Within PBEsol ΔSCF on HSE06 geometries, an O atom (bonded to 2 Ga at 1.84 to 1.86 Å and 1 Zn at 2.06 Å; 2.6 Å from the defect's centre; 3.3 Å into the amorphous InGaZnO4 from the interface) at an O vacancy with 2 N in place of 2 O beside it (charge +5; spin moment 1 μB; 4.0 Å into the amorphous InGaZnO4 from the interface) in a stack of amorphous SiO2 on amorphous InGaZnO4 (model 2) (remark: atoms' shifts narrowly missed their lab check; one small model of the interface; the mean of any spin-split line; includes a wider rearrangement of the stack; an unsure alignment; atoms move off their sites; the defect has rebonded away from its first site) is found to have a core-level shift (CLS) of O 1s from its mean binding energy inside the pristine (defect-free) amorphous InGaZnO4 of 1.20 eV. An O atom (bonded to 1 H at 0.96 Å, 1 Si at 1.67 Å and 1 Zr at 2.28 Å; bonded to the added H; 1.6 Å into the amorphous SiO2 from the interface) at interstitial H (charge +1; 2.0 Å into the amorphous SiO2 from the interface) in a stack of amorphous ZrO2 film on amorphous SiO2 was studied in HSE06 ΔSCF (remark: atoms' shifts narrowly missed their lab check; one small model of the interface; includes this model's interface dipole; not converged with the cell's size), where its core-level shift (CLS) of O 1s from its mean binding energy inside the pristine (defect-free) amorphous ZrO2 equals 3.64 eV.